compound, case, theory, remark, thermodynamic transition level ε(+1/0) relative to the 4H-SiC valence band maximum [eV]
a C vacancy near the interface of SiO2 on the polar faces of 4H-SiC (model 3), "3.2 Å into the 4H-SiC from interface 2, the C face, (000-1), of 4H-SiC against SiO2, at a site bonded to 4 Si", r²SCAN, one site in one model; a metastable level in HSE06; a nearby site is lower; a lower state of another sort isn't counted; includes a wider rearrangement of the stack; involves a charge that breaks a bond of the interface's own; the same calculation in HSE06 missed its lab check, 0.90